First-principles data

Within r2SCAN with HSE06 band edges, a missing As atom in ordered TiRhSb0.5As0.5 (Pm) (site multiplicity 1, Wyckoff letter b, coordinates 0.62, 0.5, 0.37) (remark: further charges may be stable) is found to have a donor level (+1/0) above E_v of 0.58 eV, a donor level (+1/0) below E_c of 0.92 eV, an acceptor level (0/-1) above E_v of 0.71 eV, an acceptor level (0/-1) below E_c of 0.79 eV, a double acceptor level (-1/-2) above E_v of 0.96 eV and a double acceptor level (-1/-2) below E_c of 0.54 eV.